DFT results

Q: What does GGA-PBEsol give for Cs2AgYCl6 (space group Fm-3m)?
A: The a-axis length is 10.57 angstrom, the density is 3.802 g/cc, the avg. NN distance rNN is 2.839 angstrom, the shortest Cl nearest-neighbour distance is 2.606 angstrom and the first-shell Cl bond distance (max.) is 2.678 angstrom.
When it is measured, a = 10.693 Å (elpasolite (cubic K2NaAlF6 type), powder X-ray diffraction).

Task: estimate the PBE+U result for ErGd2Ni3Ga8 (space group Immm).
Answer: a-axis length 4.191 angstrom, lattice constant b 9.694 angstrom and unit-cell edge length c 12.04 angstrom

Q: What does GGA-PBE give for HfMoSi4Ti2 (space group Pmm2) (under 6 GPa)?
A: The a-axis length is 3.575 angstrom, the lattice constant b is 7.512 angstrom, the unit-cell edge length c is 4.409 angstrom, the density is 6.767 g/cc, the avg. NN distance rNN is 2.575 angstrom and the shortest Si nearest-neighbour distance is 2.551 angstrom.

Q: What does GGA-PBE give for Pt (space group Fm-3m)?
A: The a-axis length is 3.968 angstrom, the density is 20.74 g/cc and the avg. NN distance rNN is 2.806 angstrom.
As measured, it has a = 3.923 Å (cubic, 300 K) and a density of 21.45 g/cm³ (native platinum).

Task: estimate the GGA-PBEsol result for Ga5AlN6 (space group P3m1).
Answer: a-axis length 3.172 angstrom, unit-cell edge length c 15.48 angstrom, density 5.661 g/cc and avg. NN distance rNN 1.932 angstrom

Task: estimate the GGA-PBE result for cubic KO3Ta (-4.5% strain applied along the [111] axis).
Answer: a-axis length 4.005 angstrom, density 6.947 g/cc, avg. NN distance rNN 2.157 angstrom, shortest O nearest-neighbour distance 2.002 angstrom, first-shell O bond distance (max.) 2.002 angstrom and average transverse strain 1.304 %
When unstrained KO3Ta (cubic perovskite, Pm-3m) is measured, a = 3.99 Å (298 K) and the density is 7.012 g/cm³.

Task: estimate the PBE+D3(BJ) result for MoS2Te2W (space group Pm).
Answer: a-axis length 6.008 angstrom, lattice constant b 3.277 angstrom, unit-cell edge length c 13.04 angstrom, density 7.757 g/cc, avg. NN distance rNN 2.520 angstrom and ∠(a, c) of the conventional cell 92.19 deg

Task: estimate the GGA-PBE result for RuCoNi2Si8 (space group P2/m).
Answer: a-axis length 6.752 angstrom, lattice constant b 3.828 angstrom, unit-cell edge length c 6.766 angstrom, density 5.083 g/cc, avg. NN distance rNN 2.338 angstrom and ∠(a, c) of the conventional cell 110.3 deg